Crystal, Method, Resistance-area product [fΩ m²]
Cu Σ17(410) GB with S substituted for Cu at the loose site, "r2SCAN (our DFT code, on a learned potential's structure)", 0.7585
Σ5 (310) boundary in molybdenum, "LDA (CP2K, unrelaxed, minimal basis)", 0.4287
"Σ13(320) grain boundary in Cu with C in hole 2 and C for its roomy atom and S for its tight atom, in a 2-fold cell", "r2SCAN (our DFT code, on a learned potential's structure)", 0.8915
"a (21-30) grain boundary in Ru, second form, with its tight atom taken out", "LDA (CP2K, on a learned potential's structure)", 1.309
"a Σ3(111) grain boundary in Cu with O in hole 1 and O for its roomy atom and its tight atom taken out, in a 7-fold cell", "LDA (CP2K, on a learned potential's structure, mesh ang: 20, transmission mesh ang: 65)", 0.8351
a Σ13(134) grain boundary in Ir with Cl for its roomy atom, "LDA (CP2K, on a learned potential's structure)", 0.8293
Ru(10-14) GB with one S_Ru at the expanded site and another at the compressed site, "LDA (CP2K, on a learned potential's structure)", 0.7877
a Σ5(210) grain boundary in Rh, "LDA (SIESTA, unrelaxed, basis: double-ζ polarised, transmission mesh ang: 130)", 0.3109